Calculations on SiBrI* dissociation to SiBr* + I* over Si-terminated TiSi(210) (lattice constants b < c < a) with harmonic transition-state theory on rev-vdW-DF2 (remark: this method missed its lab check on barriers) yield a base-10 logarithm of the forward reaction rate constant in s⁻¹ at 200 °C of 11.2, a base-10 logarithm of the forward reaction rate constant in s⁻¹ at 300 °C of 11.5, a base-10 logarithm of the forward reaction rate constant in s⁻¹ at 400 °C of 11.6 and a log₁₀(k_−1/s⁻¹), reverse step, per site with θ = 1 for each reacting adsorbate, T = 300 °C of 12.5.

Calculations on the decomposition of the BF adsorbate to B and F adatoms on iridium (111) with rev-vdW-DF2 (remark: this method missed its lab check) yield an ETS − EIS, with the adsorbed reactant as initial state of 2.66 eV.

Calculations on an In atom (bonded to 6 O; to 5 O without the defect; 2.66 Å from the defect) at interstitial H (charge -1; as a hydroxyl; nearest metals Ga at 2.4 Å, In at 2.7 Å, In at 2.8 Å, Ga at 3.1 Å and Zn at 3.4 Å) in amorphous In-Ga-Zn oxide (In:Ga:Zn = 1:3:2) with r²SCAN (remark: not checked against measurements; a learned potential made the glass; metals trap two of the electrons, and in HSE06 such forms are almost never as stable as charge +1; without the cell's charged background, about 0.2 eV higher per unit of positive charge; with the core hole its sign may differ) yield an initial-state In 1s core-level shift (CLS) from the mean In binding energy in the defect-free film of -0.43 eV and an In 1s BE shift (initial state only, same atom, defective minus pristine) of -0.24 eV.

With harmonic transition-state theory on RPBE//rev-vdW-DF2, we obtain for the step in which adsorbed N2H4 and adsorbed Cl react to give adsorbed NH2NH and adsorbed HCl on N/Ti-terminated TiN(100) (remark: freeing the products takes more than this barrier; only an estimate, as no saddle converged; a reactant or product has no intact minimum) a log10 of the forward rate coefficient in s⁻¹ per surface site at 200 °C, for unit coverages of the reactants of -0.3, a log10 of the forward rate coefficient in s⁻¹ per surface site at 300 °C, for unit coverages of the reactants of 2.3 and a log10 of the forward rate coefficient in s⁻¹ per surface site at 400 °C, for unit coverages of the reactants of 4.1.

With RPBE//rev-vdW-DF2, we obtain for SiCl4 on Si-terminated Mo3Si(110) (remark: the same calculation in rev-vdW-DF2 missed its lab check) an Ead (negative = bound) of 0.30 eV and a ΔEf (vs. HCl(g), SiH4(g), H2(g)) of -2.45 eV.

Calculations on lanthanum and tungsten co-doped HfO2, antipolar orthorhombic phase (Pbca), at 12.5% and 6.25% of cation sites, respectively (fully relaxed, single Hf26La4W2O64 SQS) with LDA (remark: not checked against measurements) yield a theoretical E_gap (counting any defect levels) of 2.3 eV.

Calculations on the 180° domain boundary on (10-10) in wurtzite Al0.954La0.046N (zigzag-type IDB*, one random solid-solution snapshot, N = 216 sites) with PBEsol on r2SCAN+rVV10 geometries (remark: not checked against measurements) yield a domain wall energy density of 214 mJ/m² and an average activation energy per unit wall area for moving a flat domain wall by one step of 482 mJ/m².

Calculations on a threefold-coordinated C atom on a top-layer Si site (three C neighbors, one dangling bond) near the polar 4H-SiC/SiO2 interface in model 4 (0.9 Å into the 4H-SiC from interface 1, the Si face, (0001), of 4H-SiC against SiO2, total charge 0, reaction: C-H + HF → C-F + H2) with RPBE (remark: one path at one site in one model; an end point may not be fully relaxed; more than one step, with one saddle converged; a lower spin state wasn't relaxed; not checked against measurements) yield a forward activation energy of 4.09 eV and a reverse activation energy of 3.09 eV.